r2SCAN on HSE06 geometries predicts that Os incorporated on the Al sublattice in corundum (Al2O3) (charge +1, spin 1, about C1 symmetry, nucleus: O with 3 Al at 1.90 to 2.07 Å and 1 Os at 1.98 Å, 1.98 Å from the atom with the most spin) (remark: not fully relaxed; the sign means little, as η is near 1) has an oxygen-17 quadrupole coupling constant (QCC) of 2.90 MHz.